{"compound": "dried amorphous SiO2, with strained, exposed Si and 1.4 free OH per nm²", "system": "C atom (in C5HF6O2; bonded to O and 2 C; one of 2 alike) of reacted hexafluoroacetylacetone (enol) (split into C5HF6O2 (on Si) and H (on O)), coverage 0.69 per nm²", "method": "HSE06 ΔSCF on r²SCAN+rVV10 geometries", "remark": "not checked against measurements; one small patch, and a learned potential made the glass; the surface is metastable, as it has a lower form; other products may be lower", "C 1s binding energy shift relative to C bonded to O and 2 C in gas-phase Hhfac (heavy-atom neighbors at 1.31, 1.36 and 1.52 Å) [eV]": -0.40}